Simulation summary

Within transition-state theory on ωB97M-V//r2SCAN+rVV10, the reaction Mo(cht)(CO)3 → Mo(cht)(CO)2* + CO (Mo(cht)(CO)3 = tricarbonyl(cycloheptatriene)molybdenum) at a full inhibitor layer of acetylacetone (enol) (bound by Hacac + NH2* → C5H7O2* + NH3; 3.4 per nm²), less one molecule per cell, on amorphous Si3N4 film surface with NH2 and NH site densities of 4.3 and 4.3 nm⁻², respectively (1.16 nm² cell, gas at 10 Pa) (remark: not checked against measurements; from a constrained structure, not a true saddle; its edge-sharing tetrahedra may be unusually reactive; one patch of a glass that a learned potential made; the slab has a lower form; with estimated vibrations) is found to have a log10(k/s⁻¹) from the adsorbed state at 250 °C of -14.6.